First-principles data

## wurtzite GaN in P63mc, Sn on Ga's site next to interstitial H, charge +1, spin 1/2, about Cs symmetry, nucleus: Ga with 4 N at 1.93 to 1.96 Å, 3.23 Å from the atom with the most spin, mean of 2 alike
DD-PBE0 on HSE06 geometries results
remark: this charge is never the stable one
quadrupole coupling eQVzz/h of ⁶⁹Ga: -7.55 MHz
net spin on the atom (in its Voronoi cell): 0.001 electrons